At the DFT (r2SCAN) level, NbV5C3 [P31m, #157] shows a density ρ of 6.229 g/cm^3, an avg. NN distance r_NN of 2.019 angstrom, a cell parameter a of 5.067 angstrom, a length of lattice vector c of 4.600 angstrom and an average distance from the V site to its 3 nearest neighbors of 2.034 angstrom.
At the r²SCAN+SOC level, Ag7AuGa2Sb [Cm] (remark: doubtful: it includes the strain energy of another functional's geometry) shows a ΔH_f of 0.02 eV/atom.